anisotropic Eliashberg theory in r2SCAN gives β-elemental tin (No. 141) (mu star: 0.09) a r2SCAN superconducting critical temperature from the anisotropic Eliashberg equations of 5.1 K. Measurements on it find a superconducting temperature of 3.72 K (bulk).